Formula	Theory	BSE-calculated electron–hole binding energy of the lowest-lying spin-singlet exciton [eV]	E(first bright exciton) − E(S1) [meV]	Energy difference ΔE between the first non-dark singlet state and the lowest singlet state [meV]	Total oscillator strength of the first bright excitonic transition [per nm³]	Oscillator strength of the first bright exciton along its strongest polarization direction [per nm³]	Energy of the lowest singlet exciton relative to the lowest triplet [meV]
monoclinic zirconium dioxide	the Bethe-Salpeter equation (on r2SCAN's bands)	0.562	0.000	0.000	1.08	3.2	44.0